First-principles data

Calculations on a surface Zr atom (bonded to 6 O, and to N of the adsorbate; 1.3 Å below the adsorbate-free surface's top heavy atom) beside the adsorbed product of the step O-H* + O-Zr(NMe2)3* → (O)2Zr(NMe2)2* + HNMe2 (earlier: Zr(NMe2)4 binds at O-H and loses NMe2 as HNMe2) on hydroxylated monoclinic ZrO2(-111), with 4.5 bridging OH per nm² (coverage 0.75 per nm²) with r2SCAN on r2SCAN+rVV10 geometries (remark: the product may have lower forms) yield a Bader charge of Zr (ground state) of 2.62 e and a Bader charge of Zr (with the core hole, counting its charge) of 2.65 e.